Crystal	Space group	Method	Result
K$_{3}$Mo(PO$_{4}$)$_{2}$	No. 164	r²SCAN+U	mean atoms-in-molecules (AIM) basin volume for K 18.4 Å^3; mean atoms-in-molecules (AIM) basin volume for Mo 12.4 Å^3; mean atoms-in-molecules (AIM) basin volume for P 2.7 Å^3; mean atoms-in-molecules (AIM) basin volume for O 15.4 Å^3
AgNi$_{2}$TeO$_{6}$	No. 1	r²SCAN+U	mean atoms-in-molecules (AIM) basin volume for Ag 14.7 Å^3; mean atoms-in-molecules (AIM) basin volume for Ni 9.0 Å^3; mean atoms-in-molecules (AIM) basin volume for Te 8.9 Å^3; mean atoms-in-molecules (AIM) basin volume for O 11.9 Å^3